Task: estimate the MS2 result for PbHf2SiO8 [P2, #3] (keeping the SnHf2SiO8 lattice).
Answer: effective mass of electrons 0.72 m0

Task: estimate the GGA-PBEsol result for Sc2F3Cl3 [P-6m2, #187].
Answer: effective mass of electrons 1.52 m0